{"formula": "GaIn5S3Se3", "sg": "P1, triclinic", "case": "neutral Se_S (site 3 of 3), 36-atom supercell, referenced to the pure elements", "xc": "HSE06+D3(BJ)", "remark": "doubtful: it includes the strain energy of another functional's geometry", "formation enthalpy [eV]": 0.14}
{"formula": "Au2BaGa2", "sg": "I4/mmm, tetragonal", "case": "neutral V_Ga, 25-atom supercell, referenced to the pure elements", "xc": "HSE", "remark": "doubtful: it includes the strain energy of another functional's geometry", "formation enthalpy [eV]": 0.84}
{"formula": "BaMo6Te8", "sg": "R-3, rhombohedral", "case": "neutral V_Mo, 30-atom supercell, referenced to the pure elements", "xc": "MS-PBEl", "remark": "doubtful: it includes the strain energy of another functional's geometry", "formation enthalpy [eV]": 2.08}
{"formula": "MoV11", "sg": "Immm, orthorhombic", "case": "neutral Vac_V (site 4 of 5), 24-atom supercell, Mo-rich conditions", "xc": "HSE", "remark": "doubtful: it includes the strain energy of another functional's geometry", "formation enthalpy [eV]": 2.98}
{"formula": "HfTaAl4", "sg": "F-43m", "case": "neutral Al-on-Ta antisite, 24-atom cell, from the pure elements", "xc": "LDA", "remark": "doubtful: it includes the strain energy of another functional's geometry", "formation enthalpy [eV]": 1.16}
{"formula": "Al12NbTiW2", "sg": "Pmmm, orthorhombic", "case": "neutral W_Al (site 1 of 6), 32-atom supercell, referenced to the pure elements", "xc": "HSE", "remark": "doubtful: it includes the strain energy of another functional's geometry", "formation enthalpy [eV]": 1.41}
{"formula": "AlCuMg14", "sg": "P-6m2, hexagonal", "case": "neutral Al_Mg (next to 1 Al, 1 Cu and 10 Mg), 48-atom supercell, referenced to the pure elements", "xc": "PET-OMat-S (machine-learned potential)", "formation enthalpy [eV]": 0.08}
{"formula": "Al4As7Ga3", "sg": "Cm, monoclinic", "case": "neutral V_As (site 6 of 7), 28-atom supercell, referenced to the pure elements", "xc": "optB88-vdW", "remark": "doubtful: it includes the strain energy of another functional's geometry", "formation enthalpy [eV]": 3.30}
{"formula": "Fe2Si3", "sg": "P-3m1, trigonal", "case": "neutral Si_Fe, 30-atom supercell, Si-rich conditions", "xc": "PET-OMat-S (machine-learned potential)", "formation enthalpy [eV]": 0.53}
{"formula": "CrN2W", "sg": "Cm, monoclinic", "case": "neutral N_i, 32-atom supercell, referenced to the pure elements", "xc": "GGA-PBEsol", "formation enthalpy [eV]": 2.51}
{"formula": "Hg7Se2Te5", "sg": "Cm, monoclinic", "case": "neutral V_Hg (site 7 of 7), 42-atom supercell, referenced to the pure elements", "xc": "rMS-RPBEl", "remark": "doubtful: it includes the strain energy of another functional's geometry", "formation enthalpy [eV]": 1.52}
{"formula": "B3P2Sb", "sg": "P3m1", "case": "neutral B-on-P antisite (site 4 of 4), 48-atom cell, from the pure elements", "xc": "OFR2", "remark": "doubtful: it includes the strain energy of another functional's geometry", "formation enthalpy [eV]": 2.55}
{"formula": "Nb4WC2N3", "sg": "P-6m2", "case": "neutral W vacancy, 40-atom cell, from the pure elements", "xc": "r2SCAN+SOC", "formation enthalpy [eV]": 3.31}
{"formula": "CuHfMoTi", "sg": "P4mm, tetragonal", "case": "neutral V_Hf, 32-atom supercell, referenced to the pure elements", "xc": "PET-OMAD-S (machine-learned potential)", "formation enthalpy [eV]": 3.31}
{"formula": "SrNiSnGe2", "sg": "I4mm", "case": "neutral Sr vacancy, 25-atom cell, from the pure elements", "xc": "PET-MAD-S 1.6 (machine-learned potential)", "formation enthalpy [eV]": 2.79}
{"formula": "Na2Li2ZrO4", "sg": "C2/m", "case": "neutral Li interstitial, 27-atom cell, from the pure elements", "xc": "r²SCAN", "formation enthalpy [eV]": 1.62}
{"formula": "As3Ga7P3Sb", "sg": "Cm, monoclinic", "case": "neutral V_P (site 3 of 3), 42-atom supercell, referenced to the pure elements", "xc": "MS-B86bl", "remark": "doubtful: it includes the strain energy of another functional's geometry", "formation enthalpy [eV]": 3.24}
{"formula": "PSSc4Se2", "sg": "P2/m, monoclinic", "case": "neutral S_i, 32-atom supercell, referenced to the pure elements", "xc": "r²SCAN", "formation enthalpy [eV]": 2.18}
{"formula": "RbTe", "sg": "Pbam, orthorhombic", "case": "neutral Rb_i, 32-atom supercell, Te-rich conditions", "xc": "GGA-PBEsol", "remark": "doubtful: the cell, or its vacuum, may be too small for this result", "formation enthalpy [eV]": 2.16}
{"formula": "BaRhO6I", "sg": "P312", "case": "neutral He interstitial, 27-atom cell, from the pure elements", "xc": "r²SCAN", "formation enthalpy [eV]": 0.20}
{"formula": "Al6CoRh3Ru2", "sg": "I4/mmm, tetragonal", "case": "neutral Ru_Al (next to 2 Co, 4 Rh and 2 Ru), 24-atom supercell, referenced to the pure elements", "xc": "HSE", "remark": "doubtful: it includes the strain energy of another functional's geometry", "formation enthalpy [eV]": 2.15}
{"formula": "BaGe3Mg4", "sg": "P4/mmm, tetragonal", "case": "neutral Ge_i, 32-atom supercell, referenced to the pure elements", "xc": "r2SCAN+SOC", "remark": "doubtful: it includes the strain energy of another functional's geometry", "formation enthalpy [eV]": 1.47}
{"formula": "Ag8In2Sn", "sg": "P-1, triclinic", "case": "neutral V_In, 33-atom supercell, referenced to the pure elements", "xc": "HSE", "remark": "doubtful: it includes the strain energy of another functional's geometry", "formation enthalpy [eV]": 0.75}
{"formula": "MnFe2Pt2Ni5", "sg": "C2/m", "case": "neutral Pt-on-Ni antisite (next to 4 Fe, 3 Mn, 4 Ni and 1 Pt), 30-atom cell, from the pure elements", "xc": "GGA-PBEsol", "formation enthalpy [eV]": -0.32}
{"formula": "Sc4BiTe2Se", "sg": "P2/m", "case": "neutral B interstitial, 32-atom cell, from the pure elements", "xc": "r²SCAN", "formation enthalpy [eV]": 2.27}
{"formula": "Pt3Ti5", "sg": "P-4m2, tetragonal", "case": "neutral V_Pt (14-fold site), 32-atom supercell, Pt-rich conditions", "xc": "GGA-PBEsol", "formation enthalpy [eV]": 3.91}
{"formula": "As4La2MnPt3", "sg": "P-4m2, tetragonal", "case": "neutral V_Pt (4-fold site), 30-atom supercell, referenced to the pure elements", "xc": "GGA-PBEsol", "remark": "not the ground state", "formation enthalpy [eV]": 1.32}
{"formula": "ordered Sc0.25Ga0.125Al0.625N", "sg": "Cm, monoclinic", "case": "neutral Ga_i, 32-atom supercell, referenced to the pure elements", "xc": "TPSS", "remark": "doubtful: it includes the strain energy of another functional's geometry", "formation enthalpy [eV]": 7.83}
{"formula": "Pb3SnS3Se", "sg": "Cm", "case": "neutral Pb-on-Sn antisite (next to 6 S), 48-atom cell, from the pure elements", "xc": "optB86b-vdW", "remark": "doubtful: it includes the strain energy of another functional's geometry", "formation enthalpy [eV]": -0.17}
{"formula": "MgS3Y2", "sg": "P-3m1, trigonal", "case": "neutral V_S (next to 6 Y), 24-atom supercell, referenced to the pure elements", "xc": "TM", "remark": "doubtful: it includes the strain energy of another functional's geometry", "formation enthalpy [eV]": 4.67}
{"formula": "Si8Ta2TiV", "sg": "C2, monoclinic", "case": "neutral H_i, 36-atom supercell, referenced to the pure elements", "xc": "rev-vdW-DF2", "remark": "doubtful: it includes the strain energy of another functional's geometry", "formation enthalpy [eV]": 1.39}
{"formula": "ordered ZnS0.125Se0.875", "sg": "Cm, monoclinic", "case": "neutral S_Se (site 5 of 5), 32-atom supercell, referenced to the pure elements", "xc": "r²SCAN", "formation enthalpy [eV]": -0.26}